Simulation summary

compound	method	remark	result
single hydrogen atom on a pristine suspended single-layer 1H-WS2 membrane	r2SCAN+rVV10	bonds of the sheet break open; the atom probably desorbs more easily than it passes	zero-point vibrational correction to the crossing barrier from the adsorbed minimum -0.04 eV
one F atom on free-standing monolayer 1H-MoS2 with one S vacancy in the upper face	r2SCAN+rVV10	bonds of the sheet break open; the atom probably desorbs more easily than it passes	zero-point correction to the barrier to pass through the sheet from where it lands (from above) -0.01 eV